Crystal; Case; Theory; Remark; Intrinsic-atomic-orbital (IAO) charge of Si (ground state) [e]
orthorhombic Hf0.5Zr0.5O2(100) on amorphous SiO2; "Si atom (bonded to 4 O at 1.59 to 1.65 Å; 1.7 Å from the defect's centre; 0.3 Å into the amorphous SiO2 from the interface) at an O vacancy (charge +2; 1.9 Å into the amorphous SiO2 from the interface) in a stack"; HSE06; "one small model of the interface; the alloy is an ordered stand-in; includes a wider rearrangement of the stack; atoms move off their sites; the defect has rebonded away from its first site"; 1.74
amorphous HfO2/amorphous SiO2 heterostructure; "Si atom (bonded to 4 O at 1.58 to 1.77 Å; 2.4 Å from the defect's centre; 5.3 Å into the amorphous SiO2 from the other interface) at interstitial H (charge +1; 5.7 Å into the amorphous SiO2 from the interface) in a stack"; HSE06; one small model of the interface; 1.85
compressively strained SiO2/Si(001) (1.5% biaxial); "Si atom (bonded to 4 O at 1.61 to 1.62 Å; bonded to the added O; 4.7 Å into the amorphous SiO2 from the interface) at interstitial O (charge -1; spin moment 1 μB; 4.1 Å into the amorphous SiO2 from the interface) in a stack"; HSE06; "one small model of the interface; includes a wider rearrangement of the stack; atoms move off their sites; a lower structure may be missing"; 1.84
HfO2/SiO2 on strained Si0.75Ge0.25(001) lattice-matched in plane to Si; "Si atom (bonded to 2 O at 1.62 to 1.63 Å and 2 Ge at 2.36 Å; bonded to the added O; 0.4 Å into the Si0.75Ge0.25 from the Si0.75Ge0.25/SiO2 interface at the channel's lower face) at a Si dangling bond (backed by two Ge and one O) with added OH (charge 0; 0.4 Å into the amorphous SiO2 from the Si0.75Ge0.25/SiO2 interface at the channel's lower face) in a stack"; HSE06; "one small model of the interface; the alloy is an ordered stand-in"; 1.14